Computed values

Task: estimate the PBEsol ΔSCF on HSE06 geometries result for a Si atom (bonded to 1 O at 1.72 Å, 1 H at 1.73 Å and 3 Si at 2.32 to 2.36 Å; bonded to the added H; 1.2 Å into the Si from the interface) at interstitial H (charge -1; 2.6 Å into the Si from the interface) in a stack of SiO₂ on (110)-oriented Si (remark: atoms' shifts narrowly missed their lab check; one small model of the interface; the frozen core made Si's shifts 12% too large in test molecules).
Answer: ΔEB(Si 2p) relative to the same atom in the defect-free system -0.93 eV, initial-state component of the Si 2p CLS vs. the same atom in the defect-free cell -0.84 eV and final-state term of ΔEB(Si 2p) relative to the same atom in the defect-free model -0.09 eV

Q: What does PBEsol ΔSCF on HSE06 geometries give for a Si atom (bonded to 3 O at 1.62 to 1.63 Å and 1 Si at 2.35 Å; 1.3 Å from the defect's centre; 5.1 Å into the amorphous SiO2 from the interface) at an O vacancy (charge 0; 4.4 Å into the amorphous SiO2 from the interface) in a stack of SiO2 on 4H-SiC(11-20) (remark: atoms' shifts narrowly missed their lab check; one small model of the interface; the frozen core made Si's shifts 12% too large in test molecules; includes this model's interface dipole)?
A: The Si 2p core-level shift (CLS) referenced to the average binding energy inside the 4H-SiC with the defect absent is 1.66 eV, the initial-state contribution to the Si 2p core-level shift relative to the mean line position inside defect-free 4H-SiC is 0.41 eV and the Si 2p final-state shift with respect to the mean line in the interior of pristine 4H-SiC is 1.25 eV.